Computed values

According to PBE, rhombohedral ZnHgSTe [R3m, rhombohedral] (under 6 GPa) has a ΔV/V$_{0}$ of -9.546 %.